{"formula": "gas-phase dissociation HfCp(OH)3 → HfCp(OH)2 + OH", "xc": "ωB97M-V//ωB97X-D3(BJ)", "remark": "not checked against measurements", "BDE(0 K) [eV]": 5.38}
{"formula": "gas-phase dissociation 1,4-C6H4F2 → C6H3F2 (SMILES Fc1[c]cc(F)cc1) + H", "case": "parent molecule: 1,4-difluorobenzene", "xc": "ωB97M-V//ωB97X-D3(BJ)", "remark": "not checked against measurements", "BDE(0 K) [eV]": 4.96}
{"formula": "gas-phase dissociation MgMeCl → MgCl + CH3", "xc": "CCSD(T)//ωB97X-D3(BJ)", "remark": "not checked against measurements", "BDE(0 K) [eV]": 2.74}
{"formula": "the gas-phase dissociation ZrCl4(NHMe2) → ZrCl3(NHMe2) + Cl", "xc": "PBE0-D3(BJ)//ωB97X-D3(BJ)", "remark": "not checked against measurements", "BDE(0 K) [eV]": 4.66}
{"formula": "vapor-phase RuF(CO)₂ splitting into neutral RuF(CO) and CO fragments", "xc": "ωB97M-V//ωB97X-D3(BJ)", "remark": "not checked against measurements", "BDE(0 K) [eV]": 2.06}
{"formula": "the gas-phase dissociation VO(OMe) → V(OMe) + O", "xc": "CCSD(T)//ωB97X-D3(BJ)", "remark": "not checked against measurements; some of this molecule's thresholds have a large triples correction", "BDE(0 K) [eV]": 6.72}
{"formula": "the gas-phase dissociation BEtCl2 → BCl2 + C2H5", "xc": "CCSD(T)//ωB97X-D3(BJ)", "remark": "not checked against measurements", "BDE(0 K) [eV]": 4.38}
{"formula": "the gas-phase dissociation Ni(CO)3(py) → Ni(CO)2(py) + CO", "case": "py: pyridine", "xc": "ωB97M-V//ωB97X-D3(BJ)", "remark": "not checked against measurements", "BDE(0 K) [eV]": 0.92}
{"formula": "the gas-phase dissociation TiCl2(OH)2 → TiCl(OH)2 + Cl", "xc": "r2SCAN-D4//ωB97X-D3(BJ)", "remark": "not checked against measurements", "BDE(0 K) [eV]": 4.36}
{"formula": "the gas-phase dissociation SnMe3(OCH2CF3) → SnMe2(OCH2CF3) + CH3", "xc": "PBE0-D3(BJ)//ωB97X-D3(BJ)", "remark": "not checked against measurements", "BDE(0 K) [eV]": 2.86}
{"formula": "vapor-phase NbCl₄(NCO) splitting into neutral NbCl₄ and NCO fragments", "xc": "B2GP-PLYP-D3(BJ)//ωB97X-D3(BJ)", "remark": "not checked against measurements", "BDE(0 K) [eV]": 3.44}
{"formula": "the gas-phase dissociation GeMe2(OMe)2 → GeMe2(OMe) + OCH3", "xc": "ωB97M-V//ωB97X-D3(BJ)", "remark": "not checked against measurements", "BDE(0 K) [eV]": 4.00}
{"formula": "gas-phase dissociation AuMe(PMe3) → AuMe + PMe3", "xc": "B2GP-PLYP-D3(BJ)//ωB97X-D3(BJ)", "remark": "not checked against measurements", "BDE(0 K) [eV]": 2.10}
{"formula": "the gas-phase dissociation BMe(OEt) → BMe + OEt", "xc": "r2SCAN-D4//ωB97X-D3(BJ)", "remark": "not checked against measurements; a structure keeps a stray imaginary mode", "BDE(0 K) [eV]": 4.85}
{"formula": "the gas-phase dissociation GeH2(OH) → GeH2 + OH", "xc": "ωB97M-V//ωB97X-D3(BJ)", "remark": "not checked against measurements", "BDE(0 K) [eV]": 3.08}
{"formula": "Fe–CO bond cleavage in gas-phase Fe(CO)", "xc": "CCSD(T)//ωB97X-D3(BJ)", "remark": "not checked against measurements; a ground state's spin is unsure; the neutral has a lower form", "BDE(0 K) [eV]": 0.08}
{"formula": "vapor-phase GeF₄(NH₃) splitting into neutral GeF₄ and NH₃ fragments", "xc": "B2GP-PLYP-D3(BJ)//ωB97X-D3(BJ)", "remark": "not checked against measurements", "BDE(0 K) [eV]": 0.70}
{"formula": "the gas-phase dissociation VF → V + F", "xc": "ωB97M-V//ωB97X-D3(BJ)", "remark": "not checked against measurements; a ground state's spin is unsure", "BDE(0 K) [eV]": 5.55}
{"formula": "gas-phase dissociation ZrCp2Cl2 → ZrCpCl2 + Cp", "xc": "PBE0-D3(BJ)//ωB97X-D3(BJ)", "remark": "not checked against measurements", "BDE(0 K) [eV]": 3.67}
{"formula": "vapor-phase MoBr₂(CO)₄ splitting into neutral MoBr₂(CO)₃ and CO fragments", "xc": "ωB97M-V//ωB97X-D3(BJ)", "remark": "not checked against measurements; a ground state's spin is unsure", "BDE(0 K) [eV]": 1.17}
{"formula": "the gas-phase dissociation Cu(acac)(N2) → Cu(acac) + N2", "case": "acac: acetylacetonato", "xc": "ωB97M-V//ωB97X-D3(BJ)", "remark": "not checked against measurements", "BDE(0 K) [eV]": 0.64}
{"formula": "gas-phase dissociation SeH(vinyl) → SeH + C2H3", "xc": "B2GP-PLYP-D3(BJ)//ωB97X-D3(BJ)", "remark": "not checked against measurements", "BDE(0 K) [eV]": 3.07}
{"formula": "removal of one oxygen atom from an isolated NbO₂Cl molecule to leave NbOCl", "xc": "ωB97M-V//ωB97X-D3(BJ)", "remark": "not checked against measurements", "BDE(0 K) [eV]": 6.60}
{"formula": "removal of one hydrogen atom from an isolated Si₂H₅ molecule to leave SiH₃SiH", "xc": "CCSD(T)//ωB97X-D3(BJ)", "remark": "not checked against measurements", "BDE(0 K) [eV]": 3.01}